Calculations on a 2D slab of HfPtS4 (space group C2/m, monoclinic) (thickness of 2 layers) with rev-vdW-DF2 yield an IP of 6.22 eV.

With HSE06, we obtain for the (100) surface of SrFe2NAs (space group Cmcm) (5.8 Å film) (remark: doubtful: it includes the strain energy of another functional's geometry) a surface formation energy of -0.04 J/m^2.

Calculations on Cl substituting for Se (site 1 of 3) in TaW3S2Se6 (space group Pmm2) (1 in 12) with HSE06 (remark: doubtful: it includes the strain energy of another functional's geometry) yield a substitutional energy of 0.65 eV.

Calculations on the (100) BaNb2O8Sn surface (space group C2/m, monoclinic) (film 9.0 angstroms in thickness) with PBEsol yield an E_vac − E_CBM of 4.43 eV.